{"formula": "CsRbK2Sr4Bi4", "sg": "No. 107", "case": "+1.6% (001) biaxial strain, out-of-plane dimension fixed", "xc": "hybrid DFT (HSE06)", "strong optical absorption onset E_onset at 10 μm⁻¹ [eV]": 2.064, "reflectance at 589 nm [%]": 29.00, "index of refraction at 589 nm": 3.246, "optical constant k at λ = 589 nm": 0.509, "index of refraction at 193 nm": 0.944, "optical constant k at λ = 193 nm": 1.178}
{"formula": "LaScAl2O6", "sg": "Imm2", "case": "+0.8% biaxial strain in the (001) plane", "xc": "DFT-PBEsol", "electron effective mass [m₀]": 1.58}
{"formula": "EuCd", "sg": "No. 62", "xc": "DFT (r2SCAN)", "polycrystalline longitudinal elastic wave velocity vl [km s⁻¹]": 2.476, "polycrystalline transverse sound velocity [km s⁻¹]": 1.266, "θD from the mean sound velocity [K]": 133.3}
{"formula": "Zr2TiPd2Ni2As4", "sg": "No. 6", "case": "biaxial ε∥ = -3%, (001) plane", "xc": "DFT (r2SCAN)", "mean atomic volume [Å3/atom]": 16}
{"formula": "BaZn2Si", "sg": "No. 160", "xc": "hybrid DFT (HSE06)", "mean density of states in a window of roughly ±0.2 eV centred on EF [states/eV per atom]": 0.328, "average band velocity magnitude at EF [10⁵ m/s]": 4.274, "G_VRH [GPa]": 27.52, "VRH Young's modulus [GPa]": 67.28, "elastic modulus C11 [GPa]": 85.91, "elastic modulus C12 [GPa]": 26.31}
{"formula": "MnCoCl3I", "sg": "No. 1", "xc": "DFT-PBEsol", "remark": "not the ground state", "formation energy from the elements [eV per atom]": -0.6}
{"formula": "CoPdAu2Sn4", "sg": "C2/m", "case": "-2.4% biaxial strain in the (100) plane, other dimensions held", "xc": "DFT (r2SCAN)", "mean density of states in a window of roughly ±0.2 eV centred on EF [states/eV per atom]": 0.458, "strain energy per atom [meV/atom]": 19.24, "mean in-plane stress (negative in compression) [GPa]": -6.682}
{"formula": "Y2CuO4", "sg": "No. 139", "case": "keeping the Ce2CuO4 lattice", "xc": "PBEsol+DMFT", "largest paramagnetic-state d-shell local moment at long times [Bohr magnetons]": 0.256, "maximum short-time (τ = 0) d-shell moment [Bohr magnetons]": 0.798, "mass enhancement factor": 2.160}
{"formula": "Mg2SnGeP4", "sg": "No. 82", "xc": "DFT-PBEsol", "mean atomic volume [Å3/atom]": 23}
{"formula": "HfTiZr2Te8", "sg": "No. 5", "xc": "DFT (r2SCAN)", "remark": "doubtful: it includes the strain energy of another functional's geometry", "formation energy from the elements [eV per atom]": -1.0}
{"formula": "Pb4CdSe2Te3", "sg": "R3m", "xc": "SG4", "calculated smallest direct gap [eV]": 0.897}
{"formula": "ReCo3", "sg": "No. 194", "xc": "MS1", "magnetic moment [μ_B/atom]": 0.7}
{"formula": "KZrCl3", "sg": "P63/mmc", "xc": "DFT-PBEsol", "formation energy from the elements [eV per atom]": -1.7}
{"formula": "CuZnO2", "sg": "No. 156", "xc": "DFT (r2SCAN)", "unit-cell parameter a [Å]": 3.192, "c-axis lattice parameter [Å]": 5.258, "ρ [g/cm^3]": 5.758, "average nearest-neighbour interatomic distance [Å]": 1.943, "minimum first-shell coordination distance d_min of Zn [Å]": 1.948, "longest Zn bond length in the first coordination shell [Å]": 2.003}
{"formula": "Zn4S2SeTe", "sg": "No. 39", "xc": "DFT (r2SCAN)", "mean atomic volume [Å3/atom]": 22}
{"formula": "Li3CeSb2", "sg": "No. 164", "xc": "DFT (r2SCAN)", "mean atomic volume [Å3/atom]": 23}
{"formula": "Cd2TaN3", "sg": "No. 12", "case": "+2.4% axial strain along [100] at fixed cross-section", "xc": "hybrid DFT (HSE06)", "remark": "doubtful", "electron effective mass [m₀]": 0.31}
{"formula": "Nb3TaCo4", "sg": "No. 123", "xc": "WC", "remark": "doubtful", "spin polarization near EF [%]": 10.66}
{"formula": "perovskite KNiF3", "case": "biaxial ε∥ = -1.5%, (001) plane", "expt.": "unstrained KNiF3 (perovskite, Pm-3m): ordered moment = 2.2 μB (for Ni)", "xc": "DFT-PBEsol", "largest atomic spin magnetic moment [Bohr magnetons]": 1.487, "strain energy per atom [meV/atom]": 4.122, "mean in-plane stress (negative in compression) [GPa]": -3.114}
{"formula": "YRu4Si6", "sg": "No. 121", "case": "ε_[110] = -3%, uniaxial", "xc": "DFT (r2SCAN)", "mean density of states in a window of roughly ±0.4 eV centred on EF [states/eV per atom]": 0.339, "strain energy per atom [meV/atom]": 9.917, "uniaxial tensile stress (negative in compression) [GPa]": -6.647}
{"formula": "CaPtP6", "sg": "No. 12", "case": "keeping the SrPtP6 lattice", "xc": "PET-OMat-S (machine-learned potential)", "G_VRH [GPa]": 20.99, "VRH Young's modulus [GPa]": 52.64, "isotropic Poisson ratio (VRH)": 0.254, "polycrystalline longitudinal elastic wave velocity vl [km s⁻¹]": 4.037, "polycrystalline transverse sound velocity [km s⁻¹]": 2.319, "θD from the mean sound velocity [K]": 272.1}
{"formula": "Sr2AgO2I", "sg": "No. 166", "xc": "evGW@r²SCAN", "calculated smallest direct gap [eV]": 5.187}
{"formula": "Ca2Zn2GeSn", "sg": "No. 187", "xc": "DFT-PBEsol", "B0 [GPa]": 47}
{"formula": "NbGeAs", "sg": "P4/nmm", "xc": "LDA (VWN)", "mean density of states in a window of roughly ±0.2 eV centred on EF [states/eV per atom]": 0.328}